alpha-Al2O3 (space group R-3c), Zn on Al's site next to Zr on Al's site, charge -1, spin 1/2, about C1 symmetry, nucleus: Al with 6 O at 1.78 to 2.01 Å, 3.64 Å from the atom with the most spin by PBEsol on HSE06 geometries → quadrupole coupling eQVzz/h of ²⁷Al -6.62 MHz, net spin on the atom (in its Voronoi cell) 0.006 electrons
AlN, Ge–Y complex (Ge_Al–Y_Al), charge 0, spin 1/2, about C1 symmetry, nucleus: Al with 4 N at 1.87 to 1.90 Å, 3.17 Å from the atom with the most spin by HSE06 (remark: this charge is never the stable one) → quadrupole coupling eQVzz/h of ²⁷Al -1.95 MHz, field-gradient asymmetry η 0.79, net spin on the atom (in its Voronoi cell) 0.011 electrons, net s spin on the atom (in its PAW sphere) 0.002 electrons, net p spin on the atom (in its PAW sphere) 0.003 electrons, net d spin on the atom (in its PAW sphere) 0.002 electrons